Computed values

β-TaNO (P21/c) was studied in GGA-PBEsol, where its lowest zone-center optical phonon frequency (negative if imaginary) equals 131.3 cm-1, its average lattice thermal conductivity at room temperature equals 25.97 W/mK and its Tr(κL)/3 at room temperature with zero isotopic mass variance equals 25.98 W/mK.
Within r²SCAN, PdAgO2 (Pmmm) (+1% equibiaxial strain in (001)) is found to have a V/N of 13.8 Å³/atom.
Within HISS, LuPd2Ag (P4/mmm) is found to have a bulk modulus B0 of 121 GPa.
Within SCAN, ordered Sc0.5Al0.5N (P-4m2) (-2% equibiaxial strain in (001)) is found to have a strain energy per atom of 5.895 meV atom⁻¹ and a mean in-plane stress σ∥ (positive = tensile) of -4.011 GPa.
La3AlO (Pm-3m) was studied in MACE-MPA-0 (machine-learned potential), where its V/N equals 25.4 Å³/atom.
Within evGW@r2SCAN, La2NbAsO8 (I-4m2) (+2% biaxial strain in the (100) plane, other dimensions held) is found to have a calculated bandgap energy of 7.63 eV.
CsSbCl6 (R-3) was studied in r²SCAN, where its length of lattice vector a equals 9.739 Å, its cell length c equals 8.999 Å, its density equals 3.150 g/cm3, its average nearest-neighbour interatomic distance equals 2.553 Å, its shortest Cl nearest-neighbour distance equals 2.395 Å and its longest Cl bond length in the first coordination shell equals 2.395 Å.
Within GGA-PBEsol, Sr4SbTe2Cl (I4/mmm) (-2.4% equibiaxial strain in (100)) (remark: doubtful) is found to have a mean clamped-ion dielectric constant of 7.077 and a mean long-wavelength refractive index of 2.660.
LiAgAl2Se4 (I-4) was studied in r²SCAN, where its formation energy equals -1.01 eV/atom.
NaAuBaTeSe (P2) was studied in r2SCAN+D3(BJ), where its mean clamped-ion dielectric constant equals 5.374 and its mean long-wavelength refractive index equals 2.318.
Zn2Hg4Se3S3 (P1) was studied in Stillinger-Weber (force field), where its GH equals 24.76 GPa, its polycrystalline Young's modulus (Hill) equals 66.06 GPa, its Poisson's ratio (Voigt–Reuss–Hill average) equals 0.334, its longitudinal wave velocity of the polycrystalline aggregate equals 3.742 km s⁻¹, its speed of sound (shear waves, polycrystal) equals 1.869 km s⁻¹ and its Debye temperature from elastic constants equals 214.3 K.
Al2NP (P3m1) (at 2.5 GPa) was studied in r²SCAN, where its V/N equals 14.7 Å³/atom.